Computed values

r²SCAN gives monoclinic CoRu<sub>3</sub>In (space group Cm) a shear modulus G of 88 GPa and an E of 229 GPa.
r²SCAN gives HfRhGe2 (space group Pbam) a shear modulus G of 71 GPa and an E of 186 GPa.